First-principles data

compound; space group; theory; density [g/cm³]; cohesive energy [eV/atom]
Ac₂Hf₃O₉; Pmma; DFT (r2SCAN); 9.06; 7.49